compound, symmetry, functional, DOS within ~0.4 eV of EF [states/eV per atom]
monoclinic Mg2Ge2S3Te3, "Cm, no. 8", r²SCAN+rVV10, 0.260